SbSe2 (P-3m1, #164), sheet, 1-layer
functional: DFT (LDA)
work function Φ: 5.45 eV

TaRh2Ga (P4/mmm), (110) surface, 6.1 Å film
functional: DFT-PBEsol
work function Φ: 4.58 eV

Ti2GaC (11-20) (R-3m, #166), 7.6 Å thick layer
functional: DFT (LDA)
work function Φ: 3.42 eV

BaGa3Al, (100) film, about 11 Å thick, with Sn for the outermost Al
functional: hybrid DFT (HSE06)
work function Φ: 3.69 eV

CaScTaIr2 (100) (I-4m2, #119), 6.5 Å thick layer
functional: r2SCAN+rVV10
work function Φ: 3.84 eV

Mg5Ni (110) (P4/mmm, #123), 4.4 Å thick layer
functional: DFT (r2SCAN)
work function Φ: 3.50 eV

W2MoCo3 (110) (Pmm2, #25), 6.4 Å thick layer
functional: SOGGA
work function Φ: 4.90 eV

dicobalt carbide (110) (Pnnm, #58), 12.2 Å thick layer
functional: BEEF-vdW
work function Φ: 4.57 eV

HfPd5In4 (P4/mmm), (110) surface, 7.0 Å film
functional: BEEF-vdW
work function Φ: 4.53 eV

MoGeSi (100) (P4/nmm, #129), 8.5 Å thick layer
functional: DFT (r2SCAN)
work function Φ: 4.75 eV

Pd5CuIn4 (110) (P4/mmm, #123), 9.1 Å thick layer
functional: DFT-PBEsol
work function Φ: 4.62 eV

IrRhGe4 (100) (I41/amd, #141), 8.3 Å thick layer
functional: DFT (LDA)
work function Φ: 4.95 eV

SrCu2As2, (100) film, about 11 Å thick (on the ordered crystal's own axes), with Pd for the outermost Cu
functional: TASK
work function Φ: 3.71 eV

Cu2SbTe3 (010) (Cc, #9), 7.3 Å thick layer
functional: hybrid DFT (HSE06)
work function Φ: 5.32 eV

Nb4GeSe8 (C2/m, #12), sheet, 1-layer
functional: r2SCAN+SOC
work function Φ: 5.62 eV

AuCu (110) (Pm-3m, #221), 6.5 Å thick layer
functional: DFT (LDA)
remark: doubtful
work function Φ: 5.33 eV

Sc2NiGa (P4/mmm), (110) surface, 9.1 Å film
functional: r2SCAN+rVV10
work function Φ: 3.86 eV

MoCo8 (001) (I4/mmm, #139), 7.0 Å thick layer
functional: DFT (r2SCAN)
remark: doubtful
work function Φ: 4.34 eV

BaAu2GaSi (100) (P4/nmm, #129), 9.1 Å thick layer
functional: r2SCAN+SOC
work function Φ: 3.61 eV

Au2CuSn3 (11-20) (P6322, #182), 11.1 Å thick layer
functional: DFT-PBEsol
work function Φ: 4.39 eV

La6Ag5Al, (010) film, about 8 Å thick ({110} on the underlying cubic axes), with Mg for the outermost Ag
functional: DFT-PBEsol
work function Φ: 3.45 eV

SrAu2Ga2Sn, (11-20) film, ~9 Å thick
functional: DFT (r2SCAN)
work function Φ: 3.80 eV

selenium, (001) film, around 11 angstroms thick, outermost selenium swapped out for tellurium
functional: HSE06+D3(BJ)
remark: doubtful: the cells may differ in a second way, such as a distortion that only some of them made, so their differences needn't come from the stated change
work function Φ: 5.30 eV

RuCuAl4, (100) film, around 12 angstroms thick, outermost aluminum swapped out for gallium
functional: HISS
work function Φ: 4.36 eV